PBEsol on HSE06 geometries predicts that antisite N on the Al sublattice in AlN (charge -2, spin 1, about Cs symmetry, nucleus: Al with 4 N at 1.86 to 1.92 Å, 2.89 Å from the atom with the most spin) has a quadrupole coupling constant C_Q(²⁷Al) of 7.77 MHz and a ∫(ρ↑ − ρ↓) dV over the atom's Voronoi cell of 0.036 electrons.
DFT-HSE06 gives a Cl substitutional on O neighboring an Al vacancy in corundum (Al₂O₃) (charge +1, spin 1/2, about C1 symmetry, nucleus: Al with 5 O at 1.77 to 2.05 Å and 1 Cl at 2.57 Å, 4.8 Å from the atom with the most spin) (remark: the ground state is unsure) a quadrupole coupling constant C_Q(²⁷Al) of 6.33 MHz, an asymmetry parameter of the electric-field-gradient (EFG) tensor of 0.53, a ∫(ρ↑ − ρ↓) dV over the atom's Voronoi cell of 0.008 electrons, a l = 0 projected spin population in the atom's PAW sphere of -0.001 electrons and a N_d↑ − N_d↓ in the atom's PAW sphere of 0.001 electrons.
DD-PBE0 on HSE06 geometries gives an Al substitutional on Si neighboring a N vacancy in beta-Si₃N₄ (charge +1, spin 1/2, on the N site with 3 Si at a mean 1.73 Å, about Cs symmetry, nucleus: Al with 3 N at 1.77 Å, part of the defect, 3.46 Å from the atom with the most spin) (remark: this charge is never the stable one) a quadrupole coupling constant C_Q(²⁷Al) of 30.4 MHz and a ∫(ρ↑ − ρ↓) dV over the atom's Voronoi cell of 0.089 electrons.
DD-PBE0 on HSE06 geometries gives an Al substitutional on Si neighboring Cu at an interstitial site in alpha-quartz SiO₂ in #154 (charge -1, spin 1/2, about C2 symmetry, nucleus: Al with 4 O at 1.69 to 1.75 Å, part of the defect, 2.7 Å from the atom with the most spin) (remark: this charge is never the stable one) a quadrupole coupling constant C_Q(²⁷Al) of -7.81 MHz and a ∫(ρ↑ − ρ↓) dV over the atom's Voronoi cell of 0.001 electrons.